Q: What does MACE-MPA-0 (machine-learned potential) give for ordered Mg₀.₄Zn₀.₂Cd₀.₄O (Cm, no. 8)?
A: The bulk modulus is 100 GPa.

Task: estimate the PBE result for Na₃SbSe₃S (R3m, no. 160).
Answer: bulk modulus 18 GPa